DFT results

Crystal; Symmetry; Functional; States at the Fermi level [per eV per atom]
CrFeIr6; P-6m2, No. 187; r²SCAN; 0.81
ZrNiIrSn; F-43m; r²SCAN; 0.72
YPd2Zn10; Fmmm, No. 69; r²SCAN; 0.42
BaLa2ScO5; Immm, No. 71; r²SCAN; 0.16
YMgZn; P63/mmc; r²SCAN; 0.58
NiPd8Ga2; C2/m, No. 12; r²SCAN; 0.55
CePdGe; Pnma, No. 62; r²SCAN; 0.72
Mg5Ag2Ga12; C2/m, No. 12; r²SCAN; 0.30